Calculated properties

formula, case, functional, remark, ground-state Bader charge of O [e], "O Bader charge (core-hole state, incl. hole charge) [e]"
"hydroxylated monoclinic HfO2(-111), with 2.3 terminal OH, 2.3 bridging OH and 2.3 H2O per nm²", "surface O atom (bonded to H and Hf; accepting an H bond from N; level with the adsorbate-free surface's top heavy atom) beside reacted Zr(NMe2)4 (turned into C8H26N4Zr (with H2 from the slab, on O)), coverage 0.76 per nm²", r2SCAN on r2SCAN+rVV10 geometries, other products may be lower, -1.31, -0.98